Compound	Space group	Case	Functional	Net spin moment of the cell [μB]	Largest spin moment on one atom [μB]
Ca2Cs2PAs	No. 99	Ag replacing Ca, substituted fraction x = 1/8	r²SCAN+D4	0.999	0.131